[ωB97M-V/C-PCM//B3LYP-D4] breaking of the Si-O bond in a cluster model of SiO2, SiF3-OSiH3, on reaction with HF2⁻ in the aqueous phase, 6 further explicit waters, etchant at 1 mol/L, associative path (remark: this method missed its lab check): Gibbs energy of the fourth transition state relative to the separated reactants (Si-O breaks, 25 °C) = -16.6 kJ/mol, Gibbs energy of the product complex relative to the separated reactants (25 °C) = -21.6 kJ/mol
[r2SCAN+rVV10//rev-vdW-DF2] Al(N(CH3)2)3(ads) + CuCl(ads) → Al(N(CH3)2)3Cl(ads) + Cu(ads) on θ-CuAl2(101) with mixed Al/Cu termination (remark: this method puts whole depositions too far uphill; the surface itself rearranges): reaction energy (each species adsorbed separately) = -0.08 eV
[ωB97X-D3(BJ)] transition state for the gas-phase protolysis reaction In(CH3O)(CH3)2 + CH3OH → In(CH3O)2(CH3) + CH4, singlet path: magnitude of the imaginary frequency = 1403 cm-1, total Hirshfeld charge on the first reactant's atoms = 0.10 e
[HSE06 ΔSCF on r2SCAN+rVV10 geometries] amorphous SiO2 with 2.1 OSiMe3 and 2.1 OH per nm², C atom (in C3H6O2; bonded to 2 O and C, and to C of the surface) of reacted EtCOOH (turned into C4H9O2 (with CH3 from the slab, on Si)), coverage 0.69 per nm² (remark: not checked against measurements; one small patch, and a learned potential made the glass; the surface is metastable, as it has a lower form; other products may be lower): core-level C 1s binding-energy shift (relative to C bonded to 2 O and C in gaseous EtCOOH) = -2.47 eV
[RPBE//rev-vdW-DF2] Si3H8(ads) → SiH3SiHSiH3(ads) + H(ads) on Si-terminated tetragonal MoSi2(112), (CH3)3CN-precovered at 2.4 nm⁻², 1.65 nm² cell (remark: the layer rearranges into a higher form than its reference, and a lower one may exist; the barrier may be too low, as DFT didn't follow the whole path): reverse activation barrier from the separately adsorbed products = 1.14 eV
[r2SCAN on HSE06 geometries] C [Fd-3m], Mg on C's site next to N on C's site, charge +1, spin 1, about C3v symmetry, nucleus: C with 4 C at 1.49 to 1.56 Å, 1.49 Å from the atom with the most spin, mean of 6 alike: net spin on the atom (in its Voronoi cell) = 0.010 electrons
[rev-vdW-DF2] NH3 adsorbed on Ir(211) precovered with 12.8 F per nm², 1.09 nm² cell (remark: the layer rearranges into a higher form than its reference, and a lower one may exist): net Bader charge on the adsorbate = 0.38 e, work function change on adsorption = 0.00 eV, highest harmonic wavenumber of the adsorbate = 3333 cm-1
[rev-vdW-DF2//r2SCAN+rVV10] TiN(111) surface with every next-layer N site occupied by NH, reaction N-H* + TiF4 → N-TiF3* + HF (first ligand exchange), 0.93 nm² cell (remark: r2SCAN+rVV10 missed its lab check on barriers; a higher saddle may lie on the way; the saddle covers only a later part of the step): activation barrier (from the start of the path) = 0.60 eV, transition-state energy (relative to the separated reactants) = -0.40 eV, overall barrier (largest rise from any state to a later one, desorption included) = 0.77 eV